DFT results

amorphous Ga-Zn oxide (Ga:Zn = 5:1), Ga atom (bonded to 4 O; 3.28 Å from the defect) at interstitial H (charge -1; as H on metal; nearest metals Zn at 1.7 Å, Ga at 1.7 Å, Zn at 2.8 Å, Ga at 3.1 Å and Ga at 3.1 Å); HSE06 on r2SCAN geometries (remark: such values missed their lab check; a learned potential made the glass; usually not the lowest form at this charge); NQCC C_Q for Ga-71: 7.5 MHz
amorphous oxide of In and Ga in the atomic ratio 1:5, Ga atom (bonded to 4 O at 1.80 to 1.93 Å), defect-free, melt-quenched sample 4; r2SCAN (remark: such values missed their lab check; a learned potential made the glass); NQCC C_Q for Ga-71: 33.6 MHz; EFG tensor asymmetry: 0.55